1. CuAl2 in I4/mcm, free-standing 3.11 nm thick (110) film, 29 atomic layers, both faces Al-terminated and cut 1.35 Å above the next Al layer, with 4.9 O atoms/nm² adsorbed in an ordered layer on the top face, 300 K, current along [001], by projection on atomic spheres: DFT-r2SCAN G_surf/G_total (ballistic, surface states having over 75% of their weight within 5 Å of the surface) 1 %